| formula | space group | case | theory | remark | three-axis-averaged transverse orbital Δρ/ρ(0) at Bℓ = 100 T nm (ℓ the mean free path) [%] | three-axis-averaged transverse orbital Δρ/ρ(0) at Bℓ = 1000 T nm (ℓ the mean free path) [%] | longitudinal Lorentz-force magnetoresistance Δρ/ρ_0 (three-axis mean, B × mean free path = 100 T nm) [%] | longitudinal Lorentz-force magnetoresistance Δρ/ρ_0 (three-axis mean, B × mean free path = 1000 T nm) [%] |
|---|---|---|---|---|---|---|---|---|
| Al₃Ru₂ | No. 139 | r2SCAN-relaxed structure | r2SCAN with spin–orbit coupling + Boltzmann transport with a constant mean free path | not checked against measurements | 0.47 | 24 | 0.12 | 6.9 |
| InCa₂ | No. 62 | relaxed using the r2SCAN functional, b the shortest axis and c the longest | r2SCAN + Boltzmann transport with a constant mean free path | not checked against measurements | 3.5 | 96 | 1.5 | 26 |
| AlVNi₂ | No. 225 | r2SCAN-relaxed structure | LAK + Boltzmann transport with a constant mean free path | not checked against measurements; the lattice has imaginary phonons at 295 K in one or more functionals | 0.53 | 31 | 0.22 | 4.4 |
| TlLi₃ | No. 225 | r2SCAN-relaxed structure | PBEsol + Boltzmann transport with a constant mean free path | not checked against measurements | 0.45 | 18 | 0.30 | 9.8 |
| 1T-Nb₂CS₂ | - | r2SCAN-relaxed structure | HSE06 + Boltzmann transport with a constant mean free path | not checked against measurements; without dispersion, so weakly bound layers or chains may lie too far apart | 1.6 | 56 | 1.2 | 18 |
| YTe₂ | No. 129 | r2SCAN-relaxed structure | LAK + Boltzmann transport with a constant mean free path | not checked against measurements; without dispersion, so weakly bound layers or chains may lie too far apart | 1.4 | 62 | 0.17 | 3.1 |
| Nb₇P₄ | No. 12 | r2SCAN-relaxed structure, b < c < a | LAK + Boltzmann transport with a constant mean free path | not checked against measurements | 5.8 | 100 | 3.5 | 47 |
| Al2Ti | Cmmm | r2SCAN structure, axes a < c < b | r2SCAN + Boltzmann transport with a constant mean free path | not checked against measurements | 2.6 | 52 | 1.1 | 17 |
| Heusler Ga₂IrLi | - | r2SCAN-relaxed structure | HSE06 + Boltzmann transport with a constant mean free path | not checked against measurements | 0.35 | 14 | 0.28 | 11 |
| Y₅S₇ | No. 12 | r2SCAN-relaxed structure, b < c < a | r2SCAN with spin–orbit coupling + Boltzmann transport with a constant mean free path | not checked against measurements | 0.86 | 45 | 0.18 | 7.5 |
| C36 Zn₂Nb | - | r2SCAN-relaxed structure | r2SCAN + Boltzmann transport with a constant mean free path | not checked against measurements | 2.4 | 66 | 0.56 | 9.1 |
| C15 Be₂Nb | - | r2SCAN-relaxed structure | PBEsol + Boltzmann transport with a constant mean free path | not checked against measurements | 2.3 | 59 | 1.1 | 16 |
| InRhLa | No. 189 | r2SCAN-relaxed structure | r2SCAN with spin–orbit coupling + Boltzmann transport with a constant mean free path | not checked against measurements | 2.9 | 65 | 1.7 | 31 |
| Os₂SrP₂ | No. 139 | r2SCAN-relaxed structure | r2SCAN with spin–orbit coupling + Boltzmann transport with a constant mean free path | not checked against measurements | 0.35 | 22 | 0.036 | 1.6 |
| Ir₂Si | No. 62 | relaxed using the r2SCAN functional, b the shortest axis and c the longest | HSE06 + Boltzmann transport with a constant mean free path | not checked against measurements | 1.4 | 36 | 0.76 | 21 |
| Sn₅Ba₃ | No. 63 | relaxed using the r2SCAN functional, b the shortest axis and c the longest | HSE06 + Boltzmann transport with a constant mean free path | not checked against measurements | 2.8 | 76 | 1.5 | 27 |